Calculations on CuPt4Co in P4/mmm, No. 123 with r²SCAN (remark: metallic, and in good metals electrons carry most of the heat) yield a bulk modulus divided by modulus of rigidity of 2.70, a vl of 4.49 km/s, a sound velocity vT (shear mode) of 2.23 km/s, a vm of 2.51 km/s, a Debye temperature of 309 K and a minimum lattice thermal conductivity of 0.86 W m-1 K-1. Calculations on Sc2Ru2Ga in P4/mbm with r²SCAN yield an optical absorption per unit volume of a small spherical particle in water between 400 and 700 nm of 11 μm²/μm³ and an optical absorption per unit volume of a small spherical particle in water between 700 and 1350 nm of 3.5 μm²/μm³. With r²SCAN+rVV10, we obtain for 1T-palladium diselenide (remark: metallic, and in good metals electrons carry most of the heat) a bulk modulus divided by modulus of rigidity of 2.31, a vl of 3.68 km/s, a sound velocity vT (shear mode) of 1.93 km/s, a vm of 2.16 km/s, a Debye temperature of 237 K and a minimum lattice thermal conductivity of 0.57 W m-1 K-1. Calculations on RbP (rubidium monophosphide) in Pnma, No. 62 with r²SCAN+rVV10 yield a density of electronic states at εF of 0.30 per eV per atom. Calculations on TiK2Po3 in C2/c, No. 15 with r²SCAN+rVV10 yield an energy above hull (E_hull) of 13 meV/atom, a cohesive energy per atom of 3.17 eV per atom, a ρ_calc of 5.48 g/cm3 and a formation energy E_f calculated with spin–orbit coupling (SOC) of -0.747 eV per atom. With r²SCAN+U, we obtain for MgMn5TiP6O24 in P1, No. 1 an occupation n_3d per Mn atom of 5.0, a Mn 3d-band center vs. VBM (occupied states) of -3.14 eV, an occupation n_3d per Ti atom of 1.9, a Ti 3d-band center vs. VBM (occupied states) of -5.11 eV, an occupation n_3p per P atom of 1.0 and a P 3p-band center vs. VBM (occupied states) of -6.21 eV. Calculations on ScMgZr6 in Amm2 with r²SCAN yield a mean atoms-in-molecules (AIM) charge on Sc of 1.12 e, a mean atoms-in-molecules (AIM) charge on Mg of 1.35 e and a mean atoms-in-molecules (AIM) charge on Zr of -0.41 e. With r²SCAN, we obtain for Ta3NdO9 in P21/m, No. 11 a mean atoms-in-molecules (AIM) charge on Nd of 2.29 e, a mean atoms-in-molecules (AIM) charge on Ta of 3.05 e and a mean atoms-in-molecules (AIM) charge on O of -1.27 e.